First-principles data

Q: What does r2SCAN give for Co2ZnGe in Fm-3m?
A: The magnetization M is 0.00 μB/atom.

Task: estimate the VASP (PBEsol with hybrid band edges) result for AlN, doped with 10^16.5 cm⁻³ Mg and 10^19 cm⁻³ In, grown at 1000 °C with anion share 1.
Answer: acceptor binding energy 1.22 eV